First-principles data

DFT (r2SCAN) gives SrCu2In3 (#191) an interband contribution to ε2 at 0.5 eV of 13, an interband contribution to ε2 at 0.75 eV of 22, an interband contribution to ε2 at 1 eV of 45, an interband contribution to ε2 at 1.25 eV of 46, an interband contribution to ε2 at 1.5 eV of 27 and an interband contribution to ε2 at 2 eV of 17.
DFT (r2SCAN) predicts that InNb4S8 (#216) has an interband contribution to ε2 at 0.5 eV of 3.7, an interband contribution to ε2 at 0.75 eV of 0.95, an interband contribution to ε2 at 1 eV of 12, an interband contribution to ε2 at 1.25 eV of 2.1, an interband contribution to ε2 at 1.5 eV of 5.3 and an interband contribution to ε2 at 2 eV of 4.5.
DFT (r2SCAN) predicts that CrGa4 (#229) has an interband contribution to ε2 at 0.5 eV of 20, an interband contribution to ε2 at 0.75 eV of 15, an interband contribution to ε2 at 1 eV of 13, an interband contribution to ε2 at 1.25 eV of 12, an interband contribution to ε2 at 1.5 eV of 12 and an interband contribution to ε2 at 2 eV of 16.
DFT (r2SCAN) predicts that Sc3RhGa5 (#189) has an interband contribution to ε2 at 3 eV of 17 and an interband contribution to ε2 at 5 eV of 11.
DFT (r2SCAN) predicts that YRu4Sb12 (#204) has an interband contribution to ε2 at 0.5 eV of 10, an interband contribution to ε2 at 0.75 eV of 3.7, an interband contribution to ε2 at 1 eV of 15, an interband contribution to ε2 at 1.25 eV of 20, an interband contribution to ε2 at 1.5 eV of 17 and an interband contribution to ε2 at 2 eV of 18.
DFT (r2SCAN) gives Ca4In2N (#141) an interband contribution to ε2 at 0.5 eV of 3.0, an interband contribution to ε2 at 0.75 eV of 5.0, an interband contribution to ε2 at 1 eV of 9.6, an interband contribution to ε2 at 1.25 eV of 16, an interband contribution to ε2 at 1.5 eV of 15 and an interband contribution to ε2 at 2 eV of 18.
DFT (r2SCAN) gives Ba2Pd17 (#166) an interband contribution to ε2 at 3 eV of 11 and an interband contribution to ε2 at 5 eV of 5.6.
DFT (r2SCAN) predicts that Zr2Fe2Ir2GaAl (#115) has an interband contribution to ε2 at 3 eV of 19 and an interband contribution to ε2 at 5 eV of 13.
DFT (r2SCAN) gives Ba2Ru2Ga5 (#123) an interband contribution to ε2 at 0.5 eV of 5.1, an interband contribution to ε2 at 0.75 eV of 5.3, an interband contribution to ε2 at 1 eV of 3.3, an interband contribution to ε2 at 1.25 eV of 2.8, an interband contribution to ε2 at 1.5 eV of 5.9 and an interband contribution to ε2 at 2 eV of 8.5.
DFT (r2SCAN) gives CaNb2Al4 (I4/mmm) an interband contribution to ε2 at 0.5 eV of 47, an interband contribution to ε2 at 0.75 eV of 46, an interband contribution to ε2 at 1 eV of 31, an interband contribution to ε2 at 1.25 eV of 18, an interband contribution to ε2 at 1.5 eV of 14 and an interband contribution to ε2 at 2 eV of 18.
DFT (r2SCAN) predicts that Zr6ON2 (#58) has an interband contribution to ε2 at 3 eV of 12 and an interband contribution to ε2 at 5 eV of 7.7.
DFT (r2SCAN) predicts that Sc2MnSi2 (#127) has an interband contribution to ε2 at 3 eV of 11 and an interband contribution to ε2 at 5 eV of 8.9.
DFT (r2SCAN) predicts that Mg4RhPd (#123) has an interband contribution to ε2 at 3 eV of 11 and an interband contribution to ε2 at 5 eV of 4.0.
DFT (r2SCAN) predicts that CaMgIn3 (#119) has an interband contribution to ε2 at 3 eV of 18 and an interband contribution to ε2 at 5 eV of 3.5.
DFT (r2SCAN) gives Zr3Ni7As4 (C2/m) an interband contribution to ε2 at 0.5 eV of 53, an interband contribution to ε2 at 0.75 eV of 33, an interband contribution to ε2 at 1 eV of 29, an interband contribution to ε2 at 1.25 eV of 28, an interband contribution to ε2 at 1.5 eV of 25 and an interband contribution to ε2 at 2 eV of 20.
DFT (r2SCAN) gives Th6TcIn2 (P-62m) an interband contribution to ε2 at 0.5 eV of 153, an interband contribution to ε2 at 0.75 eV of 86, an interband contribution to ε2 at 1 eV of 58, an interband contribution to ε2 at 1.25 eV of 47, an interband contribution to ε2 at 1.5 eV of 40 and an interband contribution to ε2 at 2 eV of 26.
DFT (r2SCAN) gives MgPdTe (Pnma) an interband contribution to ε2 at 3 eV of 13 and an interband contribution to ε2 at 5 eV of 9.4.
DFT (r2SCAN) predicts that YIrGe (#129) has an interband contribution to ε2 at 3 eV of 12 and an interband contribution to ε2 at 5 eV of 9.6.
DFT (r2SCAN) gives MgRh4Ga3 (R-3m) an interband contribution to ε2 at 0.5 eV of 14, an interband contribution to ε2 at 0.75 eV of 16, an interband contribution to ε2 at 1 eV of 21, an interband contribution to ε2 at 1.25 eV of 22, an interband contribution to ε2 at 1.5 eV of 20 and an interband contribution to ε2 at 2 eV of 18.
DFT (r2SCAN) gives Ca2NiIn8 (#123) an interband contribution to ε2 at 3 eV of 9.0 and an interband contribution to ε2 at 5 eV of 4.8.
DFT (r2SCAN) gives YSc5As6 (#12) an interband contribution to ε2 at 0.5 eV of 3.0, an interband contribution to ε2 at 0.75 eV of 0.51, an interband contribution to ε2 at 1 eV of 3.1, an interband contribution to ε2 at 1.25 eV of 16, an interband contribution to ε2 at 1.5 eV of 16 and an interband contribution to ε2 at 2 eV of 14.
DFT (r2SCAN) predicts that Ca8Rh3Pd2 (#65) has an interband contribution to ε2 at 0.5 eV of 43, an interband contribution to ε2 at 0.75 eV of 39, an interband contribution to ε2 at 1 eV of 31, an interband contribution to ε2 at 1.25 eV of 24, an interband contribution to ε2 at 1.5 eV of 20 and an interband contribution to ε2 at 2 eV of 12.
DFT (r2SCAN) gives YPd4Sn (Pbam) an interband contribution to ε2 at 0.5 eV of 95, an interband contribution to ε2 at 0.75 eV of 56, an interband contribution to ε2 at 1 eV of 31, an interband contribution to ε2 at 1.25 eV of 24, an interband contribution to ε2 at 1.5 eV of 20 and an interband contribution to ε2 at 2 eV of 15.
DFT (r2SCAN) gives SrIrIn2Ga2 (Pmma) an interband contribution to ε2 at 3 eV of 14 and an interband contribution to ε2 at 5 eV of 7.6.
DFT (r2SCAN) gives Ir2Pt (#139) an interband contribution to ε2 at 0.5 eV of 149, an interband contribution to ε2 at 0.75 eV of 108, an interband contribution to ε2 at 1 eV of 89, an interband contribution to ε2 at 1.25 eV of 59, an interband contribution to ε2 at 1.5 eV of 46 and an interband contribution to ε2 at 2 eV of 29.
DFT (r2SCAN) gives ScMgRh4 (F-43m) an interband contribution to ε2 at 3 eV of 13 and an interband contribution to ε2 at 5 eV of 6.8.
r²SCAN+rVV10 predicts that Ba3La3MgTe8 (#166) has an interband contribution to ε2 at 3 eV of 5.6 and an interband contribution to ε2 at 5 eV of 9.0.
DFT (r2SCAN) gives BaLaIr4Ge4 (#123) an interband contribution to ε2 at 3 eV of 12 and an interband contribution to ε2 at 5 eV of 8.8.
DFT (r2SCAN) predicts that BiInO4 (Cmmm) has an interband contribution to ε2 at 0.5 eV of 0.19, an interband contribution to ε2 at 0.75 eV of 1.0, an interband contribution to ε2 at 1 eV of 1.6, an interband contribution to ε2 at 1.25 eV of 1.7, an interband contribution to ε2 at 1.5 eV of 1.8 and an interband contribution to ε2 at 2 eV of 2.2.
DFT (r2SCAN) predicts that Mg6PdPt5 (#65) has an interband contribution to ε2 at 0.5 eV of 20, an interband contribution to ε2 at 0.75 eV of 21, an interband contribution to ε2 at 1 eV of 24, an interband contribution to ε2 at 1.25 eV of 23, an interband contribution to ε2 at 1.5 eV of 21 and an interband contribution to ε2 at 2 eV of 15.
DFT (r2SCAN) gives Pt (Fm-3m) an interband contribution to ε2 at 0.5 eV of 99, an interband contribution to ε2 at 0.75 eV of 66, an interband contribution to ε2 at 1 eV of 48, an interband contribution to ε2 at 1.25 eV of 38, an interband contribution to ε2 at 1.5 eV of 30 and an interband contribution to ε2 at 2 eV of 20.
DFT (r2SCAN) gives LiRhGa5 (#123) an interband contribution to ε2 at 0.5 eV of 66, an interband contribution to ε2 at 0.75 eV of 60, an interband contribution to ε2 at 1 eV of 51, an interband contribution to ε2 at 1.25 eV of 36, an interband contribution to ε2 at 1.5 eV of 31 and an interband contribution to ε2 at 2 eV of 25.